DFT results

- ThSnSe$_3$ (Pnma): r2SCAN+rVV10 magnetic moment 0.00 μ_B/atom
- yttrium(III) telluride (C2/m): r²SCAN ε$_∞$ (r2SCAN) 8.10
- Ba$_4$Y$_3$Pb$_4$ (P$\bar{4}$2m): GGA-PBE average volume per atom 41.1 Å3/atom
- RaBaO2 (R-3m): HSE calculated direct band gap 3.21 eV
- HfV$_2$N (P4/nmm): r2SCAN+rVV10 formation energy -1.03 eV per atom
- Pd$_6$Ge$_2$P (P$\bar{6}$2m): BEEF-vdW average volume per atom 15.3 Å3/atom
- CaPdSb (F-43m), (100) surface, another cut: r²SCAN surface energy σ 0.81 J m⁻²
- (111) face of diamond strained by −2% with two-thirds of its sites occupied by hydrogen and one-third by bromine: VASP (PBE) energy of grafting 0.320 eV per site, ionisation energy 5.03 eV